Computed values

chalcopyrite InCuS2 by r2SCAN meta-GGA → calculated energy gap 0.38 eV; vs expt.: band gap = 1.55 eV (bulk)
Ga4AlBP4Sb2 (Cm) by HSE06 hybrid DFT → calculated energy gap 1.49 eV
monoclinic TaZr3Se8 (P2/m, No. 10) by HSE06 hybrid DFT → calculated energy gap 0.00 eV
pyrite-type GeN2 (Pa-3, No. 205), biaxial ε_∥ = -1%, (001) plane by GW (G0W0@PBEsol) → calculated energy gap 3.89 eV
W3Hf2Ta3C8 (P2/m), on the lattice of Cr3Hf2Ta3C8 by HSE06 hybrid DFT → calculated energy gap 0.00 eV
Ni2Al3 (I4/mmm), +2.4% uniaxial strain along [100] by AM05 → calculated energy gap 0.00 eV
tetragonal AlTl2MgCa (I-4m2, No. 119) by DFT (PBEsol) → calculated energy gap 0.00 eV
orthorhombic Al6Co5Pt (Cmmm, No. 65), at a pressure of 2 GPa by r2SCAN meta-GGA → calculated energy gap 0.00 eV
orthorhombic Cu3SbTe4 (Pmm2, No. 25), ordered Aem2 structure by HSE06 hybrid DFT → calculated energy gap 0.00 eV
La2NiCuGe2 (P-6m2), +1% biaxial strain in the (0001) plane by DFT (PBEsol) → calculated energy gap 0.00 eV
Ba2GeSe4 (P21/m) by HSE06 hybrid DFT → calculated energy gap 2.45 eV
Zr2B3 (Cmcm), +2% uniaxial strain along [001] by DFT (PBEsol) → calculated energy gap 0.00 eV
trigonal Pt4HfSe7Te3 (P3m1, No. 156) by OFR2 → calculated energy gap 0.00 eV
trigonal PdTeSe (P-3m1, No. 164) by HSE06+D3(BJ) → calculated energy gap 0.00 eV
trigonal In2TaZr3C2 (P3m1, No. 156) by HSE06 hybrid DFT → calculated energy gap 0.00 eV
Mg2ZnHg3O6 (C2/m) by evGW0@PBEsol → calculated energy gap 2.95 eV
orthorhombic NiCN2 (Cmcm, No. 63) by DFT (PBEsol) (remark: doubtful) → calculated energy gap 0.24 eV
rhombohedral AgCo7Ta4 (R-3m, No. 166), -3% [1-100] uniaxial strain by PBEsol+DMFT → calculated energy gap 0.00 eV
triclinic Cu2C3S3 (P-1, No. 2), at a pressure of 6 GPa by DFT (PBEsol) → calculated energy gap 0.00 eV
monoclinic In5P2Bi2Sb (C2, No. 5), biaxial ε_∥ = -1.5%, (001) plane by HSE06 hybrid DFT → calculated energy gap 0.00 eV
CsCl-type RuTi by HISS → calculated energy gap 0.00 eV; vs expt.: band gap = 0 eV (B2, a metal, no gap)
hexagonal TlY2CsTe4 (P-6m2, No. 187), biaxially strained by +2.4% in the (0001) plane, cell otherwise fixed by HSE06 hybrid DFT → calculated energy gap 1.85 eV
cubic CSe2 (Pa-3, No. 205), at a pressure of 0.5 GPa by DD-r²SCANH → calculated energy gap 4.45 eV
Ca2Zn3S3Te2 (R3m) by B3LYP → calculated energy gap 1.77 eV